DFT results

[DFT (PBE)] CaBeF4 (calcium beryllium fluoride) (I41/a, no. 88): ρ_calc = 3.06 g cm⁻³, signed distance to the hull of all other phases (positive above) = 3 meV atom⁻¹, cohesive energy (E_coh) = 5.30 eV atom⁻¹
[hybrid DFT (HSE06)] CoFeF6 (cobalt iron fluoride) (R-3, no. 148): total magnetic moment per atom = 0.12 Bohr magnetons per atom
[DFT (r2SCAN)] BaGa2O4 (P6322): ΔHf = -2.41 eV atom⁻¹
[hybrid DFT (HSE06)] Zr2Pt2AlSb (zirconium platinum aluminum antimonide) (Pmn21, no. 31): calculated Eg (direct) = 1.28 eV